Simulation summary

r2SCAN + spin-orbit coupling run on Mn₂ZrMgGe₂ (P4mm) finished: anisotropy constant K = -0.87 MJ/m³, MCA energy = -0.28 meV per magnetic atom
r2SCAN + spin-orbit coupling run on InMnAg₂S₄ (I-4) finished: anisotropy constant K = -0.14 MJ/m³, MCA energy = -0.16 meV per magnetic atom
r2SCAN + spin-orbit coupling run on Al₃Ni₁₂Co (P4/mmm) finished: anisotropy constant K = 0.34 MJ/m³, MCA energy = 0.062 meV per magnetic atom, magnetocrystalline anisotropy field μ₀H_A = 1.8 T, κ (magnetic hardness) = 1.35, upper bound on (BH)_max = 47 kJ/m³
r2SCAN + spin-orbit coupling run on PtNiMnTa (Pmmm) finished: anisotropy constant K = 2.76 MJ/m³, MCA energy = 0.95 meV per magnetic atom, magnetocrystalline anisotropy field μ₀H_A = 17 T, κ (magnetic hardness) = 4.56, upper bound on (BH)_max = 33 kJ/m³